DFT results

crystal & symmetry & system & theory & remark & calculated band gap [eV] \\
\hline
InGa2Sb3 & I-4m2 & - & HSE & - & 0.48 \\
Mg3CdO4 & Pmmm & - & M06 & - & 4.29 \\
Y2ScAu3O6 & C2/m & - & DD-r2SCANH & - & 3.97 \\
AgAuO2 & Cmcm & - & r²SCAN & doubtful: it relaxed to a cell whose proportions differ from the given one's by over 8% & 0.13 \\
Zn2Al & C2/m & - & N12 & - & 0.00 \\
CsKLi2S2 & P4mm & on the lattice of CsKLi2Se2 & HSE & - & 3.16 \\
SrHgIn2Ge & I4mm & - & HSE & - & 0.00 \\
In4N2PAs & Pm & +6.75% shear, axes [010] and [001] & HSE & - & 0.00 \\
CdHe2TiF6 & Fm-3m & - & HSE & - & 7.14 \\
Mg4RhAg & P4/mmm & - & r2SCAN+SOC & - & 0.00 \\
Ag2CdGeSe2Te2 & C2 & uniaxially strained by +1% along [010] & GGA-PBEsol & - & 0.00 \\
Ti4PdAg & Cmmm & - & WC & - & 0.00 \\
In2Al3N5 & R-3m & under 2.5 GPa pressure & HSE & - & 3.64 \\
Ga2Al3Sb5 & R3m & under 4 GPa pressure & DSH & - & 1.52 \\
Nb2Ti2CN3 & P2/m & on the lattice of Nb2Mo2CN3 & GGA-PBEsol & - & 0.00 \\
CaPb4Se3S2 & Cm & - & HSE & - & 1.48 \\